{"formula": "MeSH adsorbed on bare NiAl(110)", "case": "1.08 intact molecules per nm²", "xc": "r²SCAN+rVV10", "net Bader charge of the adsorbate [e]": 0.05, "ΔΦ [eV]": -0.94}
{"formula": "BuSH adsorbed on Ru(0001), with a quarter layer of O in hcp hollows (2×2)", "case": "0.99 intact molecules per nm²", "xc": "r²SCAN+rVV10", "net Bader charge of the adsorbate [e]": 0.14, "ΔΦ [eV]": -1.10}
{"formula": "SiCl4 adsorbate on a dried a-SiO2 slab with strained, exposed Si and 1.4 free OH groups/nm²", "case": "0.69 intact molecules per nm²", "xc": "r²SCAN+rVV10", "remark": "one small patch, and a learned potential made the glass; the surface is metastable, as it has a lower form; at best metastable, as a reacted form is lower in r2SCAN+rVV10", "net Bader charge of the adsorbate [e]": 0.03, "shift in the local vacuum level above the surface upon adsorption [eV]": -0.12}
{"formula": "Mo(NH2)Cp2 adsorbed on Mo/N-terminated β-Mo2N(001)", "xc": "rev-vdW-DF2", "net Bader charge of the adsorbate [e]": -0.82, "adsorption-induced work function change at a coverage of one adsorbate per 1.62 nm² [eV]": -0.66, "highest unscaled harmonic adsorbate frequency ω_max [cm^-1]": 3425}